{"compound": "rhombohedral Cd3MgS2Se2", "space_group": "R3m", "method": "BLYP", "conduction-band effective mass [m₀]": 0.12}
{"compound": "orthorhombic NiRh5", "space_group": "Cmmm", "method": "BEEF-vdW", "near-Fermi-level density of states (DOS, window half-width ≈ 0.2 eV) [states/eV per atom]": 1.889}
{"compound": "tetragonal pentamolybdenum trisilicide", "system": "at a pressure of 6 GPa", "method": "vdW-DF2", "near-Fermi-level density of states (DOS, window half-width ≈ 0.4 eV) [states/eV per atom]": 0.647}
{"compound": "cubic AuNi3O", "space_group": "Pm-3m", "method": "r2SCAN+rVV10", "cell volume per atom [Å³/atom]": 11}
{"compound": "cubic Sr3WO6 (tristrontium tungstate)", "space_group": "Fm-3m", "system": "at a pressure of 3 GPa", "method": "PET-MAD-S 1.6 (machine-learned potential)", "cell volume per atom [Å³/atom]": 15}
{"compound": "trigonal Br6SbSnTl", "space_group": "P312", "system": "-2.4% isotropic strain within the (0001) plane", "method": "WC", "calculated direct gap Eg,dir [eV]": 1.911}
{"compound": "cubic CuNi", "space_group": "Pm-3m", "method": "optB88-vdW", "E_form [eV per atom]": 0.1}
{"compound": "monoclinic Na2Se5", "space_group": "C2/m", "system": "+2.25% shear, axes [001] and [010]", "method": "HSE06", "average distance from each atom to its closest neighbor [Å]": 2.587, "d_min(Na–first shell) [Å]": 3.015, "longest Na–X distance (X = first-shell neighbor) [Å]": 3.664}
{"compound": "tetragonal CdB2O4 (cadmium metaborate)", "space_group": "I4/m", "system": "uniaxial [001] strain of -3.6%, laterally clamped", "method": "r2SCAN", "conduction-band effective mass [m₀]": 0.59}
{"compound": "tetragonal CuSi2V5", "space_group": "P-4m2", "method": "TM", "near-Fermi-level density of states (DOS, window half-width ≈ 0.2 eV) [states/eV per atom]": 0.837}
{"compound": "Zr5TaSi4", "space_group": "P4/m", "system": "+1.2% biaxial strain in the (001) plane", "method": "PBEsol", "cell volume per atom [Å³/atom]": 18}
{"compound": "tetragonal Al4Pd5Sc", "space_group": "P4/mmm", "method": "PET-OMat-S (machine-learned potential)", "cell volume per atom [Å³/atom]": 15}